Computed values

| Compound | Symmetry | System | Functional | Remark | Result |
|---|---|---|---|---|---|
| RhPt2CuAl8 | P422 | aluminum-site zinc, 1 in 16 | DFT-PBEsol | - | density of states within about 0.4 eV of the Fermi energy 0.405 states/eV per atom |
| Cs2CuBrCl6 | I4/mmm | (100)-oriented surface, 3.7 Å film | DFT (LDA) | doubtful: it includes the strain energy of another functional's geometry | surface formation energy 0.23 J m⁻² |
| Al2SiTe | I-42d | (110)-oriented surface, 6.3 Å film | DFT-r2SCAN | - | IP 5.18 eV |
| Zr2MoRh | P4/mmm | molybdenum-site niobium, 1 in 8 | DFT-r2SCAN | - | substitution energy E_sub 0.24 eV |
| Zr4CN3 | P4/mmm | - | DFT-HSE06 | doubtful: it includes the strain energy of another functional's geometry | enthalpy of formation -1.67 eV atom⁻¹ |
| Ti2GaGe3 | - | film, in (010) orientation,, about 11 Å thick (on the ordered crystal's own axes), with Zr for the outermost Ti | PBEsol+DMFT | - | largest screened d-shell local moment in the paramagnetic phase 0.124 Bohr magnetons; highest instantaneous on-site magnetic moment of the d electrons 1.638 Bohr magnetons; ratio of the quasiparticle effective mass to the band mass 1.072 |
| Zn2Al7 | P-31m | (10-10)-oriented surface, 16.9 Å film | DFT-r2SCAN | doubtful | density of states within about 0.2 eV of the Fermi energy 0.364 states/eV per atom |
| PtPd3Te8 | P-3m1 | (10-10)-oriented surface, 3.5 Å film | DFT-HSE06 | - | calculated smallest direct gap 1.041 eV |
| Li4Cl3Br | Pm-3m | lithium-site mercury (next to 6 Cl), 1 in 16 | SCAN | - | total spin magnetic moment of the cell 1 Bohr magnetons; maximum site-projected spin moment 0.446 Bohr magnetons |
| Y3AuZn2 | P-3m1 | (11-20) surface, 12.5 Å film | DFT-HSE06 | doubtful: it includes the strain energy of another functional's geometry | surface formation energy 1.11 J m⁻² |
| In8As7Sb | R3 | neutral arsenic antisite on the indium site (site 2 of 4), 32-atom cell, from the pure elements | r2SCAN+SOC | doubtful: it includes the strain energy of another functional's geometry | defect formation enthalpy ΔHf 1.03 eV |
| TiNbC2 | P4/mmm | - | DFT-PBEsol | - | density of states within about 0.4 eV of the Fermi energy 0.297 states/eV per atom |
| Mg2Pb5S5Se2 | Cm | neutral selenium antisite on the sulfur site (site 4 of 5), 42-atom cell, from the pure elements | AM05 | doubtful: it includes the strain energy of another functional's geometry | defect formation enthalpy ΔHf -0.01 eV |
| CoPdP | P4/nmm | (100)-oriented surface, 7.1 Å film | optB88-vdW | doubtful: it includes the strain energy of another functional's geometry | surface formation energy 1.87 J m⁻² |
| BaCdCu4O6 | C2/m | - | DFT-PBEsol | doubtful: it relaxed to a cell whose proportions differ from the given one's by over 8% | enthalpy of formation -0.99 eV atom⁻¹ |
| PdSnF6 | P-31c | - | optPBE-vdW | doubtful: it includes the strain energy of another functional's geometry | enthalpy of formation -1.98 eV atom⁻¹ |
| SrVZnF6 | P312 | (11-20)-oriented surface, 10.8 Å film | vdW-DF-cx | - | E_vac − E_CBM 2.47 eV |
| WAl4 | Cm | Ta substituting for W (10-fold site), 1 in 6 | DFT-HSE06 | - | substitution energy E_sub 0.18 eV |
| Mg2CuNiGe2 | - | film, in (010) orientation,, about 12 Å thick ({001} on the underlying tetragonal axes), with Zn for the outermost Mg | DFT (LDA) | - | E_vac − EF 4.45 eV |
| Ta3Si5C8 | P3m1 | tantalum-site niobium (site 1 of 3), 11.1% Nb | DFT-PBEsol | - | density of states within about 0.4 eV of the Fermi energy 0.317 states/eV per atom |
| KBiSSe | R3m | (11-20)-oriented surface, 6.2 Å film | DFT-HSE06 | - | calculated E_gap 1.83 eV |
| MgYSn2 | I4/mmm | (100)-oriented surface, 4.5 Å film | DFT-r2SCAN | - | surface formation energy 0.71 J m⁻² |
| MgVO3 | Cmcm | vanadium-site tungsten, 1 in 8 | r2SCAN+rVV10 | doubtful: it includes the strain energy of another functional's geometry | substitution energy E_sub 3.54 eV |
| Fe5Co4Si3 | Imm2 | - | DFT-PBEsol | - | density of states within about 0.4 eV of the Fermi energy 0.629 states/eV per atom; GH 111.7 GPa; Young's modulus (Voigt–Reuss–Hill average) 290.2 GPa; maximum site-projected spin moment 2.693 Bohr magnetons; excess enthalpy over a mechanical mixture of Fm-3m Fe3Si and Fm-3m Co3Si -73.72 meV per atom; νH 0.299 |
| MgZrPdAg | F-43m | (110) surface, 13.9 Å film | DFT-r2SCAN | - | density of states within about 0.2 eV of the Fermi energy 0.600 states/eV per atom |
| Bi2S2Se | R-3m | - | MACE-MPA-0+D3(BJ) (machine-learned potential) | - | bulk modulus B 28 GPa |
| Fe2CoNi | R3m | (11-20)-oriented surface, 7.4 Å film | MACE-MPA-0 (machine-learned potential) | doubtful: the cells may differ in a second way, such as a distortion that only some of them made, so their differences needn't come from the stated change | surface formation energy 2.37 J m⁻² |
| CuAl4 | I4/mmm | (110)-oriented surface, 4.0 Å film | DFT (LDA) | doubtful | density of states within about 0.2 eV of the Fermi energy 0.533 states/eV per atom |
| BaYIn2 | P4/mmm | barium-site strontium, 1 in 8 | r2SCAN+SOC | - | substitution energy E_sub 0.11 eV |
| ZrCuGaGe | P4/nmm | copper-site lithium, 1 in 8 | DFT (LDA) | doubtful: it includes the strain energy of another functional's geometry | substitution energy E_sub -0.20 eV |
| Y2OsNiSi2Ge2 | Pm | - | r2SCAN+rVV10 | - | calculated E_gap 0.00 eV |
| Ti4NiGaN2 | P-6m2 | - | DFT (LDA) | doubtful: it includes the strain energy of another functional's geometry | enthalpy of formation -1.37 eV atom⁻¹ |